First-principles data

Q: What does MACE-MPA-0 (machine-learned potential) give for a Ni₂GeSi(001) slab [P2₁/m] (film 17.0 angstroms in thickness)?
A: The surface energy is 1.30 J/m².

Q: What does PET-OMat-S (machine-learned potential) give for an OsSbS(001) slab [P2₁/c] (film 8.7 angstroms in thickness)?
A: The surface energy is 1.19 J/m².

Q: What does revPBE+D3(BJ) give for a wurtzite CdS(101̄0) slab (film 3.6 angstroms in thickness) (remark: doubtful: it includes the strain energy of another functional's geometry)?
A: The surface energy is 0.53 J/m².

Task: estimate the MACE-MPA-0 (machine-learned potential) result for the (11-20) surface of HgZnTe2 [R3m] (8.9 Å film).
Answer: surface energy 0.11 J/m²